{"compound": "amorphous InGaZnO4 of low density (4.75 g/cm³)", "system": "Ga atom (neighbours O at 1.81, 1.85 and 1.87 Å; H at 1.62 Å; nearest metal Zn at 2.71 Å; 1.62 Å from the defect) at an O vacancy holding two H (charge +2; as one H on metal and a hydroxyl; the missing O was bonded to 2 In and 1 Ga; nearest metals Ga at 1.7 Å, In at 2.0 Å, In at 2.3 Å, In at 3.6 Å and Zn at 4.6 Å)", "method": "LAK on r2SCAN geometries", "remark": "such values missed their lab check; a learned potential made the glass", "nuclear quadrupole coupling constant C_Q of ⁷¹Ga [MHz]": 12.2, "asymmetry parameter of the nuclear quadrupole interaction": 0.80}